[r2SCAN] H_i in a-InGaZnO4, q = 0, d(H–Zn) = 1.73, 1.76 Å, d(H–In) = 2.35 Å, nearest H···O = 2.26 Å (remark: a learned potential made the glass): Bader charge of H = -0.22 e
[r2SCAN] V_O containing one H in amorphous In_1Ga_3Zn_2O_x, q = 0, d(H–Zn) = 1.65, 1.82 Å, d(H–In) = 2.43 Å, nearest H···O = 2.50 Å (remark: a learned potential made the glass): Bader charge of H = -0.46 e